Calculated properties

We ran transition-state theory on r2SCAN+rVV10 (no better than guessing on published processes) on the initial uptake of HfCl4 after the inhibitor bis(dimethylamino)dimethylsilane (100 Pa; a full layer wherever it stays) on clean C54-TiSi2(001) relative to a-SiO2 with a surface coverage of 4.1 OH nm⁻² (precursor partial pressure 10 Pa) (remark: this method missed its lab check on sticking probabilities; first steps on ideal surfaces, not a film's selectivity; one patch of a glass that a learned potential made; the slab has a lower form; this approach missed its lab check on selectivity; uptake on SiO2 is rough; uptake on TiSi2(001) may be too high) and found that its decimal log of the ratio of uptake rates on TiSi2(001) and on SiO2 at 150 °C is -1.4, its decimal log of the ratio of uptake rates on TiSi2(001) and on SiO2 at 250 °C is 0.2 and its decimal log of the ratio of uptake rates on TiSi2(001) and on SiO2 at 350 °C is 0.7.